Calculated properties

Crystal & Symmetry & System & Functional & Remark & Result \\
\hline
tetragonal tantalum diarsenide & I4/mmm, tetragonal & - & r²SCAN+SOC & doubtful: it includes the strain energy of another functional's geometry & formation energy per atom -0.23 eV per atom \\
Fe2CoNi2 & R-3m & (0001) surface, 10.1 Å film & PBEsol & - & surface energy per unit area 2.10 J m⁻² \\
orthorhombic TiPt₂Ga & Pmmn, orthorhombic & Ge at the Ga position, substitution level 1/8 & WC & - & density of electronic states g(E) within roughly 0.4 eV on either side of the Fermi level 0.571 states/eV per atom \\
tetragonal YCoRhB₂C & I-4m2, tetragonal & - & OFR2 & doubtful: the average over energy may be far from the value at the Fermi level itself, and can even change the other way & density of electronic states g(E) within roughly 0.4 eV on either side of the Fermi level 0.665 states/eV per atom \\
tetragonal ZrNb₄Mn₅ & P4/mmm, tetragonal & - & MACE-MPA-0 (machine-learned potential) & - & elastic tensor component C44 56.10 GPa; polycrystalline Poisson's ratio ν (Hill average) 0.338; longitudinal wave velocity of the polycrystalline aggregate 6.031 km s⁻¹; shear sound speed (polycrystalline) 2.984 km s⁻¹; θD^el 406.2 K \\
HgZn4S4Se & Imm2 & - & mBEEF & doubtful: it includes the strain energy of another functional's geometry & formation energy per atom -0.70 eV per atom \\
tetragonal V₃W₅ & P4/mmm, tetragonal & - & PBEsol & - & elastic tensor component C33 470.3 GPa; elastic tensor component C44 85.48 GPa; polycrystalline Poisson's ratio ν (Hill average) 0.331; longitudinal wave velocity of the polycrystalline aggregate 5.230 km s⁻¹; shear sound speed (polycrystalline) 2.630 km s⁻¹; θD^el 359.4 K \\
orthorhombic Ti₂CoNiSi₂ & Pmc2₁, orthorhombic & (010) surface plane, t_film = 13.8 Å & r2SCAN & - & calculated Eg 0.00 eV \\